First-principles data

Crystal & Case & Functional & Remark & log10(k$_{Eyring}$/s⁻¹) per bond at 80 °C with 1 mol/L etchant & log10(k$_{Eyring}$/s⁻¹) per bond at 160 °C with 1 mol/L etchant \\
\hline
aqueous cleavage of the Al-N bond of [Al(OH)3-NH2]⁻ (a cluster model of AlN in an alkali) by acid hydrolysis with H3O⁺ & 3 further explicit waters, etchant at 1 mol/L, hydrolysis & r2SCAN-D4/SMD//B3LYP-D4 & this method missed its lab check; the change with temperature is unreliable; the metal has fewer neighbors than in many solids, so may react far more easily than its film; the metal may hold too few waters; ωB97M-V's barriers on metals are below measured ones & 8.6 & 9.7 \\